First-principles data

one S atom on free-standing monolayer 1H-WS2 with one S vacancy in the upper face by HSE06-D3(BJ) on r2SCAN+rVV10 geometries (remark: r2SCAN+rVV10 missed the one such barrier measured; bonds of the sheet break open; the guest pulls one of the sheet's atoms from its place; changing places with one of the sheet's atoms may be far easier; partly strain, at r2SCAN+rVV10's lattice constant) -> energy of the penetration transition state with respect to the isolated atom 1.11 eV, energy at the transition state for passing through, with respect to adsorption on the pristine sheet 3.04 eV
SiH2I2* scission to SiH2I* + I* on Si-terminated TaSi2 (10-12) precovered by 6.5 I nm⁻², simulation cell of 1.53 nm² in the surface plane by rev-vdW-DF2 (remark: this method missed its lab check on clean surfaces' barriers; the barrier may be far too high, as the path may not begin at the reactant's lowest pose; the layer rearranges into a higher form than its reference, and a lower one may exist; the search may have missed a lower arrangement of the layer; any barrier to entering the layer is left out) -> E_a,app (from the gas-phase reactant) 1.75 eV